Calculated properties

Compound, Symmetry, System, Method, Remark, Result
HfNi4S4, "I-42m, no. 121", +0.5% equibiaxial strain in (110), BLYP, -, average DOS within approximately ±0.2 eV of the Fermi level 0.875 states/eV per atom
Yb2AgAuIn4, "Amm2, no. 38", +3% [010] uniaxial strain, hybrid DFT (HSE06), -, average DOS within approximately ±0.2 eV of the Fermi level 0.254 states/eV per atom
V5Se4, "I4/m, no. 87", "+2.25% biaxial strain parallel to (001), zero out-of-plane strain", DFT (r2SCAN), "doubtful: the average over energy may be far from the value at the Fermi level itself, and can even change the other way", average DOS within approximately ±0.2 eV of the Fermi level 0.721 states/eV per atom
VSn2Se6, C2/m, +2% uniaxial strain along [010], r2SCAN+D3(BJ), -, average DOS within approximately ±0.2 eV of the Fermi level 0.312 states/eV per atom; spin polarization P close to the Fermi level 71.43 %; maximum local spin moment 1.456 μB; E_strain 2.384 meV/atom; uniaxial stress (tension positive) 1.647 GPa
MnPt2Al, "Cmmm, no. 65", -, EV93, not the ground state, average DOS within approximately ±0.2 eV of the Fermi level 0.330 states/eV per atom; mean Fermi velocity ⟨vF⟩ 5.648 10⁵ m/s; spin polarization P close to the Fermi level 1.33 %; maximum local spin moment 3.776 μB
MgIrRhAl, F-43m, +2% biaxial strain in the (001) plane, WC, -, average DOS within approximately ±0.2 eV of the Fermi level 0.278 states/eV per atom; mean Fermi velocity ⟨vF⟩ 8.936 10⁵ m/s
LaPd4Al3, "R-3m, no. 166", -, DFT (PBEsol), -, average DOS within approximately ±0.2 eV of the Fermi level 0.507 states/eV per atom
CrRu2Rh6, "C2/m, no. 12", -, DFT (PBEsol), -, average DOS within approximately ±0.2 eV of the Fermi level 1.101 states/eV per atom; modulus of rigidity (Hill average) 156.3 GPa; VRH Young's modulus 400.1 GPa; νH 0.280; longitudinal wave speed cL in a polycrystal 6.490 km/s; vt (polycrystal) 3.587 km/s
RbNa2Bi, Cmcm, -, vdW-DF-cx, -, average DOS within approximately ±0.2 eV of the Fermi level 0.143 states/eV per atom
pentacopper silicide (Cu5Si), "C2/m, no. 12", -, OFR2, -, average DOS within approximately ±0.2 eV of the Fermi level 0.291 states/eV per atom
CoAgCu3, R3m, -3% biaxial strain in the (0001) plane, vdW-DF-C09, -, average DOS within approximately ±0.2 eV of the Fermi level 0.579 states/eV per atom; spin polarization P close to the Fermi level -45.20 %; maximum local spin moment 1.502 μB
Au7Al, "Fm-3m, no. 225", -, DFT-LDA, -, average DOS within approximately ±0.2 eV of the Fermi level 0.307 states/eV per atom